DFT results

Ta3Ni in Pm-3n, on the lattice of Ta3Pd | r2SCAN | calculated band gap 0.00 eV
AsS in #15, at 1.5 GPa | HSE06+D3 | calculated band gap 2.26 eV [expt.: AsS (α-realgar, P21/c) at ambient pressure: band gap 2.4 eV]
CuGe in P213 | rMS-RPBEl | calculated band gap 0.00 eV
HfWO5 in #6, -1% biaxial strain in the (001) plane | HSE06@PBE | calculated band gap 3.22 eV
Ru2AgCu5 in #156 | LAK | calculated band gap 0.00 eV
Cs2KCrF6 in Fm-3m | HSE06 | calculated band gap 5.93 eV
InAl3AsSb3 in #25 | DSH | calculated band gap 1.18 eV
Pb2ZrTiO6 in P4/mmm | GW (G0W0 from HSE06) | calculated band gap 3.33 eV